Compound  Case  Theory  Remark  Infrared intensity (per cell, field normal to the surface) [km/mol]
(2×1)-reconstructed Si(100) surface with each dimer atom capped by a single H  band of the Ru-C stretch of CH bonded to two C and Ru (the higher in wavenumber of 2 such; one mode per cell) at the reacting site after the step Si-H* + RuCp2 → Si-Ru(C5H5)* + CpH, 1.2 nm² cell  rev-vdW-DF2  not checked against measurements; the product may have lower forms  0.0